Simulation summary

Ba2InSbO6 [P4/mmm] was studied in DFT (PBEsol), where its volume equals 14.3 Å³ per atom.
Within PBE+U, Cr3 Mg2 O8 [#186] is found to have a lattice constant a of 5.861 Å and a lattice constant c of 9.460 Å.
Ge4 Ni3 Pd1 [#6] (uniaxial [100] strain of -2%) was studied in DFT-LDA, where its calculated band gap equals 0.00 eV.
Al1 N3 Sc2 [#164] was studied in r2SCAN meta-GGA, where its volume equals 10.4 Å³ per atom.
Within MACE-MPA-0 (machine-learned potential), Fe3 Ru3 S8 [#166] is found to have a volume of 15.8 Å³ per atom.
Within DFT (PBE), ordered CdS0.2Te0.8 [#160] is found to have a density of 5.378 g/cm³, a mean distance to the nearest neighbour of 2.773 Å, a lattice constant a of 4.586 Å, a lattice constant c of 56.18 Å and a mean distance from the Cd site to its 4 nearest neighbours of 2.811 Å.
O6 Sr2 Ti1 Zr1 [#123] was studied in LAK (remark: doubtful), where its mean electron effective mass equals 0.78 electron masses.
2H-Si0.5Ge0.5 was studied in DFT (PBEsol), where its calculated smallest direct gap equals 0.388 eV.
Within DFT (PBEsol), Ti3Nb2N5 [R-3m] (+0.8% biaxial strain in the (10-10) plane) is found to have a lattice constant a of 2.998 Å, a lattice constant c of 37.82 Å, a density of 6.715 g/cm³, a mean distance to the nearest neighbour of 2.128 Å, a shortest distance from N to its first shell of neighbours of 2.093 Å and a longest distance from N to its first shell of neighbours of 2.205 Å.
Within GFN1-xTB (tight binding), a two-dimensional (2D) nanosheet of ordered Zr0.5Ti0.5Se2 (-1.6% in-plane biaxial strain) is found to have an energy relative to the unstrained cell of 3.077 meV/atom and a mean in-plane stress, positive in tension of -0.730 N/m.
Within DFT (PBEsol), Al1 In1 N3 Sc1 [#15] (C2 ordering, 71% unlike pairs) is found to have a mean electron effective mass of 0.62 electron masses.
Cs2LiSbI6 [Fm-3m] was studied in PBE+D4, where its calculated band gap equals 1.67 eV.
Within DFT (PBE), ordered In0.5Ga0.5As [#156] ((10-10)-plane biaxial strain: -3%) is found to have a lowest optical phonon at the zone centre (negative if imaginary) of 38.70 cm⁻¹.
Within r2SCAN meta-GGA, NiSi2 [Fm-3m] is found to have a lowest optical phonon at the zone centre (negative if imaginary) of 319.6 cm⁻¹.
Within DFT (PBEsol), ordered Si0.5Ge0.25Sn0.25 [#156] ((0001)-plane biaxial strain: -3%) is found to have a volume of 22.7 Å³ per atom.
Within PBE+D3(BJ), 1T-platinum(IV) selenide [#164] (P = 2 GPa) (remark: without LO-TO splitting) is found to have a highest zone-center phonon frequency of 219 cm⁻¹.
AlTaO4 [I-4m2] (-3% biaxial strain in the (001) plane) was studied in GW (G0W0@PBE), where its calculated smallest direct gap equals 4.045 eV.
Within MACE-MPA-0 (machine-learned potential), Al3 Ga3 In2 N8 [#6] is found to have a shear modulus (Hill average) of 86.88 GPa and a Young's modulus (Hill average) of 220.2 GPa.
Within PBE+U, B2 Ba1 Mn2 O7 [#1] is found to have a calculated gap between filled and empty bands at the mesh's k-points, which can be wider than the band gap (0 if under 0.1 eV) of 0.68 eV.
Within PET-MAD-S 1.6 (machine-learned potential), Ga1 N6 Y5 [#8] is found to have a shear modulus (Hill average) of 51.11 GPa, a Young's modulus (Hill average) of 134.5 GPa, a Poisson's ratio (Hill average) of 0.316, a longitudinal speed of sound in a polycrystal of 6.121 km/s, a transverse speed of sound in a polycrystal of 3.176 km/s and an elastic Debye temperature of 417.1 K.
Within vdW-DF-C09, Br1 Ga1 Sb1 [#164] is found to have a volume of 26.5 Å³ per atom.
K3 O1 S2 [#143] ((0001)-plane biaxial strain: +1.6%, cell clamped out of plane) was studied in DFT (PBE) (remark: doubtful), where its hole mass (harmonic mean over directions) equals 3.944 m_e.
A two-dimensional (2D) nanosheet of Hg6 O7 Si2 (uniaxially strained by -2.4% along a shortest lattice vector) was studied in DFT (PBE), where its electron affinity equals 3.57 eV.
Within r2SCAN+rVV10, N2 Ta1 Ti1 [#187] (P = 4 GPa) is found to have a density of states within about 0.2 eV of the Fermi level of 0.429 states/eV per atom and a mean Fermi velocity of 3.872 10⁵ m/s.
Ir2PtNiSi4 [Pm] (+1.2% uniaxial strain along [100]) was studied in RPBE, where its density of states within about 0.2 eV of the Fermi level equals 0.262 states/eV per atom.
Within PET-OMat-S (machine-learned potential), Chevrel phase LuMo6S8 ((0001)-plane biaxial strain: +2.4%, cell clamped out of plane) is found to have an energy relative to the unstrained cell of 10.28 meV/atom and a mean in-plane stress, positive in tension of 3.486 GPa.
B1 niobium(IV) carbide was studied in SCAN, where its density of states within about 0.2 eV of the Fermi level equals 0.349 states/eV per atom and its mean Fermi velocity equals 8.497 10⁵ m/s.
Within DFT (PBEsol), NiAs-type molybdenum mononitride [#194] (uniaxial [0001] strain of +0.5%) is found to have a lowest optical phonon at the zone centre (negative if imaginary) of 118.5 cm⁻¹.
TaSbO5 [I4mm] was studied in LAK (remark: doubtful), where its hole mass (harmonic mean over directions) equals 1.450 m_e.
Within revPBE, LaSb5O12 [R-3m] (+2.4% biaxial strain in the (0001) plane, other dimensions held) is found to have a calculated band gap of 2.18 eV.
A sheet of CdSeMoO6 (+1.5% biaxial strain in its plane) was studied in HSE06@PBE, where its calculated band gap equals 4.99 eV.
Within Tersoff (force field), Ge1 Si5 [#44] (+3% uniaxial deformation along [001], cell otherwise fixed) (remark: without LO-TO splitting) is found to have a highest zone-center phonon frequency of 510 cm⁻¹.